DFT results

HISS run on interstitial C near the interface of amorphous HfO2 on amorphous InGaZn4O7, 0.4 Å into the amorphous HfO2 from interface 2, bonded to 3 O at charge +4, bonded to 2 O + 1 Zn at charge +2, Fermi level at the VBM of amorphous InGaZn4O7, against graphite (remark: one site in one model; not checked against measurements) finished: formation energy (charge +2) = -4.15 eV
r2SCAN+rVV10//rev-vdW-DF2 run on EtCp adsorbed on Al-terminated Ni2Al3(10-11) (remark: the same calculation in rev-vdW-DF2 missed its lab check) finished: formation energy (against CH4(g) and H2(g)) = 6.17 eV